DFT results

Calculations on *HCOOH → *HCOO + *H over Pt(111) with harmonic transition-state theory on RPBE//rev-vdW-DF2 yield a log₁₀ of the forward rate constant kf (s⁻¹) at 200 °C of 7.3, a log₁₀ of the forward rate constant kf (s⁻¹) at 300 °C of 8.2, a log₁₀ of the forward rate constant kf (s⁻¹) at 400 °C of 8.9, a log10 of the reverse rate constant in s⁻¹ at 300 °C, per site at unit coverages of 9.1 and a log10 of the reaction probability per gas-surface collision at 300 °C of -8.8.
With rev-vdW-DF2 with spin-orbit coupling, we obtain for α-In2Se3-structured bilayer In2S3 with cation coordination 6-4-4-6 and site sequence AcBbA BcCaB from bottom to top (ε_biaxial = -2%, registry given bottom first, anions in caps) (remark: not checked against measurements; a layer's own planes slip at some shifts, so it may keep its form only by symmetry) a ΔV (electrostatic potential averaged over atomic sites, top layer − bottom layer) of -0.6 mV.
With DFT-r2SCAN, we obtain for interstitial H at the 90° Shockley partial in Si (Fd-3m) (Burgers vector 1/6⟨112⟩, line along ⟨110⟩, glide plane (111), core structure: glide set, with the single-period reconstruction, one defect per 15.4 Å of line) (remark: not checked against measurements) a charge transition level ε(+1/0) at the dislocation core, relative to the bulk VBM of 0.16 eV, a charge transition level ε(0/-1) at the dislocation core, relative to the bulk VBM of 0.47 eV and a Fermi level above the bulk VBM at which the defect in the bulk changes between charge states +1 and -1 of 0.56 eV.
Calculations on an O atom (bonded to H and Si, and to Hf of the surface; donating an H bond to O) of intact adsorbed SiMe3(OH) on hydroxylated m-HfO2(-111) slab with 2.3 singly coordinated and 2.3 bridge-bonded OH groups per nm² of surface (adsorbate coverage of 0.76 per nm²) with HSE06 ΔSCF on r²SCAN+rVV10 geometries (remark: its lab check passed, but had no case like this) yield an O 1s binding energy (referenced to the vacuum level of the adsorbate-free surface, calibrated to one measured line) of 537.12 eV and an O 1s BE shift from the substrate signal of 1.92 eV.